Simulation summary

AlSb (F-43m) with Zn replacing 3.12% of the Al atoms (5.4×10²⁰ cm⁻³), non-SOC calculation, ordered array of charge-neutral dopants, undoped r2SCAN+rVV10 cell parameters by LAK on r2SCAN geometries (remark: the same calculation in HSE06 missed its lab check) → plasma effective mass of holes (undoped host, rigid bands, same carrier density) 0.421 m_0, unscreened ħω_p (undoped host, rigid bands, same hole concentration) 1.32 eV
2H-MoS$_{2}$:As (P63/mmc, [As] = 5.8×10²⁰ cm⁻³, 1.56% of S sites), layered bulk, neutral dopants in a periodic supercell, undoped r2SCAN+rVV10 lattice parameters, without SOC by TASK on r2SCAN+rVV10 geometries (remark: the same calculation in HSE06 missed its lab check) → optical mass of the pristine host at the same hole density with compensating jellium 0.813 m_0, unscreened intraband plasma energy ħω_p of the undoped host cell charged with an equal number of holes in jellium 0.989 eV
2H-WSe$_{2}$ (P63/mmc) containing 2.0×10²¹ cm⁻³ substitutional Cl_Se defects (6.25% of Se sites), layered bulk, neutral dopants in a periodic supercell, undoped r2SCAN+rVV10 lattice parameters, without SOC by TASK on r2SCAN+rVV10 geometries (remark: the same calculation in HSE06 missed its lab check; the sampled k-points may miss some valleys) → optical effective mass of the undoped host with the same number of electrons added in a jellium background 0.636 m_0, unscreened plasma frequency of the undoped host with the same number of electrons in a jellium background 2.09 eV
yttrium-doped c-SrTiO$_{3}$ (Pm-3m) (Y on 6.25% of Sr sites, 1.0×10²¹ Y atoms per cm³), neutral dopants in a periodic supercell, undoped r2SCAN lattice parameters, without SOC by LAK on r2SCAN geometries (remark: the same calculation in HSE06 missed its lab check; forms that distort the whole host were lower) → rigid-band electron optical effective mass of the undoped host at equal carrier density 0.769 m_0, unscreened plasma energy of the undoped host in the rigid-band approximation at the same electron concentration 1.37 eV